Computed values

| Crystal | Case | Method | Remark | rms width of the whole ESR spectrum from In, Ga and H hyperfine coupling [mT] | Standard deviation σ of the entire In, Ga and H hyperfine pattern in ESR after removing the nucleus with the largest contribution [mT] | Spin participation number divided by the number of atoms in the cell (N ≈ 170) |
|---|---|---|---|---|---|---|
| InGaZnO₄ (amorphous, low density, 5.53 g/cm³) | interstitial H (charge 0; as H on metal; nearest metals Zn at 1.8 Å, In at 2.4 Å, Zn at 2.5 Å, In at 2.9 Å and Ga at 3.2 Å) | HSE06 on r²SCAN geometries | not checked against measurements; a learned potential made the glass; this form is never the stable one in HSE06 | 22.1 | 12.0 | 0.026 |